ordered Mg$_{0.4}$Cd$_{0.6}$S$_{0.8}$Se$_{0.2}$ [No. 44]
functional: PBEsol
energy of formation: -0.92 eV per atom

BaHfAs$_{2}$O$_{8}$ [No. 12], at 8 GPa
functional: HSE06+BSE
binding energy of the lowest direct exciton: 0.830 eV
energy of the lowest bright exciton: 5.156 eV
refractive index at 589 nm with excitons: 1.913

ordered CdS$_{0.2}$Se$_{0.6}$Te$_{0.2}$ [No. 160], -1.2% uniaxial strain along [11-20]
functional: r2SCAN
energy relative to the unstrained cell: 0.585 meV/atom
uniaxial stress, positive in tension: -0.536 GPa

Mg3CdHg2Se2Te4 [P1]
functional: r2SCAN
volume: 32.1 Å³ per atom